Simulation summary

Calculations on tetragonal Al5As5Be2Te5Zn3 (space group P-4, No. 81) with r2SCAN yield a calculated density of 4.62 g/cm3, an energy relative to competing phases of 41 meV per atom and a cohesive energy of the solid of 3.32 eV/atom. Calculations on β-strontium hafnium sulfide with r2SCAN+rVV10 yield a calculated density of 5.23 g/cm3, an energy relative to competing phases of 11 meV per atom and a cohesive energy of the solid of 5.68 eV/atom. With r2SCAN+rVV10, we obtain for monoclinic In2KSc3Se6 (space group C2/m, No. 12) a calculated density of 4.82 g/cm3, an energy relative to competing phases of 20 meV per atom and a cohesive energy of the solid of 4.47 eV/atom. Calculations on Si2TeSe3 (space group P42nm) with r2SCAN+rVV10 yield a calculated density of 4.41 g/cm3, an energy relative to competing phases of 73 meV per atom and a cohesive energy of the solid of 3.70 eV/atom. With HSE06, we obtain for orthorhombic Ga2Mo (space group Cmcm, No. 63) a calculated density of 8.66 g/cm3 and an energy relative to competing phases of 1 meV per atom. Calculations on tetragonal CoMgPt2 (space group P4/mmm, No. 123) with r2SCAN yield a calculated density of 13.64 g/cm3, an energy relative to competing phases of 52 meV per atom, a cohesive energy of the solid of 4.95 eV/atom and an electronic density of states at the Fermi level N(E_F) of 0.37 per eV per atom. With r2SCAN, we obtain for trigonal C2W3 (space group P31m, No. 157) a calculated density of 16.32 g/cm3, an energy relative to competing phases of 177 meV per atom, a cohesive energy of the solid of 7.79 eV/atom and an electronic density of states at the Fermi level N(E_F) of 0.35 per eV per atom. Calculations on monoclinic NiO6Si2Sr (space group C2/c, No. 15) with r2SCAN+U yield a calculated density of 4.32 g/cm3 and an energy relative to competing phases of -2 meV per atom. With r2SCAN, we obtain for Hf2NS (space group P63/mmc) a calculated density of 11.65 g/cm3, a cohesive energy of the solid of 6.76 eV/atom and an electronic density of states at the Fermi level N(E_F) of 0.39 per eV per atom. With r2SCAN, we obtain for monoclinic Ga2InTi6 (space group C2/m, No. 12) a calculated density of 5.87 g/cm3, an energy relative to competing phases of 22 meV per atom, a cohesive energy of the solid of 4.38 eV/atom and an electronic density of states at the Fermi level N(E_F) of 0.62 per eV per atom. With r2SCAN, we obtain for GdY7Si8O28 (space group P1) a calculated density of 4.25 g/cm3, an energy relative to competing phases of 6 meV per atom and a cohesive energy of the solid of 6.90 eV/atom. Calculations on RbK3Cu12Se8 (space group R-3m) with r2SCAN yield a calculated density of 4.55 g/cm3, an energy relative to competing phases of 81 meV per atom and a cohesive energy of the solid of 3.39 eV/atom. With r2SCAN, we obtain for Ca3SnTe5 (space group I-4m2) a calculated density of 4.52 g/cm3, an energy relative to competing phases of 93 meV per atom and a cohesive energy of the solid of 3.56 eV/atom. Calculations on trigonal LiMn2Si2Te6 (space group P-31c, No. 163) with r2SCAN yield a calculated density of 5.23 g/cm3, an energy relative to competing phases of 52 meV per atom, a cohesive energy of the solid of 3.21 eV/atom and an electronic density of states at the Fermi level N(E_F) of 0.25 per eV per atom. With r2SCAN+rVV10, we obtain for Na6Ag4Mg5Si5O20 (space group I-4) a calculated density of 3.83 g/cm3, an energy relative to competing phases of 37 meV per atom and a cohesive energy of the solid of 5.14 eV/atom. With r2SCAN, we obtain for hexagonal CoSb2Sc6 (space group P-62m, No. 189) a calculated density of 4.82 g/cm3, an energy relative to competing phases of 11 meV per atom, a cohesive energy of the solid of 4.43 eV/atom and an electronic density of states at the Fermi level N(E_F) of 0.60 per eV per atom. With r2SCAN+rVV10, we obtain for rhombohedral Ir2Si3Te3 (space group R-3, No. 148) a calculated density of 8.22 g/cm3, an energy relative to competing phases of 9 meV per atom and a cohesive energy of the solid of 5.08 eV/atom. Calculations on orthorhombic Au2PdPt2 (space group Pmmn, No. 59) with r2SCAN yield a calculated density of 18.38 g/cm3, an energy relative to competing phases of 38 meV per atom, a cohesive energy of the solid of 4.46 eV/atom and an electronic density of states at the Fermi level N(E_F) of 1.02 per eV per atom. With r2SCAN, we obtain for Mn4AlN5 (space group R-3m) a calculated density of 5.82 g/cm3, an energy relative to competing phases of 79 meV per atom, a cohesive energy of the solid of 4.76 eV/atom and an electronic density of states at the Fermi level N(E_F) of 0.29 per eV per atom. With r2SCAN, we obtain for CsSc4RuS4 (space group R-3m) a calculated density of 4.30 g/cm3, an energy relative to competing phases of 137 meV per atom, a cohesive energy of the solid of 5.10 eV/atom and an electronic density of states at the Fermi level N(E_F) of 0.41 per eV per atom. With PBEsol, we obtain for Ba2Sc8Ir5Pd3 (space group I4/mmm) a calculated density of 8.74 g/cm3, an energy relative to competing phases of 60 meV per atom and an electronic density of states at the Fermi level N(E_F) of 0.52 per eV per atom. In the lab, MgGeP2 (sphalerite, F-43m) shows a density of 2.92 g/cm³ (298 K, X-ray). Calculations on MgGeP2 (space group Pna21) with r2SCAN yield a calculated density of 2.98 g/cm3, an energy relative to competing phases of 6 meV per atom and a cohesive energy of the solid of 3.49 eV/atom. Calculations on orthorhombic La18Pd15Sn14Zn (space group Amm2, No. 38) with r2SCAN yield a calculated density of 7.84 g/cm3, an energy relative to competing phases of 95 meV per atom, a cohesive energy of the solid of 4.60 eV/atom and an electronic density of states at the Fermi level N(E_F) of 0.66 per eV per atom. Calculations on rhombohedral Ga7In8P16Sb (space group R3m, No. 160) with r2SCANh yield a calculated density of 4.50 g/cm3 and an energy relative to competing phases of 99 meV per atom.